Simulation summary

formula; symmetry; case; method; remark; substitution energy E_sub [eV]
epsilon-vanadium oxyphosphate; Cc; P-site Ge, 1 in every 4 substituted; r2SCAN; -; 5.00
WAl4; Cm; Al-site Sn (site 2 of 7), 1 in every 24 substituted; HSE06; -; 0.64
Zn3Ta2O8; C2/c; Zn-site Cu (site 2 of 2), 1 in every 6 substituted; r2SCAN; -; 2.44
Al4N3P; Pm; Si substituting for N (site 2 of 3), 1 in 12; SevenNet-0 (machine-learned potential); -; 4.58
L12 Ni3Sn; Pm-3m; Sn-site Lu, 1 in every 8 substituted; optB88-vdW; doubtful: it includes the strain energy of another functional's geometry; -1.42
ordered AgInS1.5Te0.5; C2; S-site P (site 2 of 2), 1 in every 12 substituted; r2SCAN+rVV10; doubtful: it includes the strain energy of another functional's geometry; 1.72
TiPt6Sn; P4/mmm; Sn-site In, 1 in every 4 substituted; r2SCAN+SOC; doubtful: it includes the strain energy of another functional's geometry; -0.59
orthorhombic LaYO3; Pnma; As substituting for O (4-fold site), 1 in 24; AM05; doubtful: it includes the strain energy of another functional's geometry; 7.49
MgIrGe; P-62m; Ga substituting for Ge (next to 3 Ir and 6 Mg), 1 in 9; HSE06; doubtful: it includes the strain energy of another functional's geometry; 0.15
ordered In0.2Ga0.8N; Cm; Ga-site Al (site 3 of 4), 1 in every 12 substituted; PET-OMat-S (machine-learned potential); -; -1.83
ordered PtS0.75Te1.25; P3m1; Te-site I (site 2 of 5), 1 in every 20 substituted; rVV10; -; 0.35
silver indium diselenide; R-3m; In-site P, 1 in every 7 substituted; PET-OMat-S (machine-learned potential); -; 1.52
SrCoO2Br; Cmcm; Br-site Te, 1 in every 6 substituted; PBEsol; -; 2.45
La6As2P3Se; P-1; Sn substituting for As, 1 in 6; r2SCAN; -; 2.48
BaO8Cl2; Fddd; O-site N (2-fold site), 1 in every 32 substituted; r2SCAN+D4; -; 4.55
Sc3PtNi2; P4/mmm; Sc-site Zr (8-fold site), 1 in every 12 substituted; r2SCAN; doubtful; 0.18